First-principles data

1. WS2, recoiling W atom, 2H polytype, bonded to 6 S, 150-atom cell at 0 K, at r2SCAN+rVV10's lattice, kicked about 3° off [0001], 48° from pointing at a bonded neighbour, on a line that passes 0.2 Å from the S atom 4.7 Å ahead, one trajectory after a recoil of 15.7 eV: r2SCAN molecular dynamics final N_vac(S) 0.00, final N_vac(W) 1, residual misplaced atom count (interstitial, shifted or anti-site) 1, number of atoms relocated to another lattice site of their own species 0.00, final distance of the primary recoil atom from its original lattice site 2.3 Å